Calculations on one Mn atom on a free-standing 1H-WS$_2$ sheet with an O impurity on one S site of the upper surface (activated state for permeation through the membrane) with r²SCAN+rVV10 yield a shortest Mn-S distance of 2.37 Å and a deformation energy of the sheet of 4.75 eV.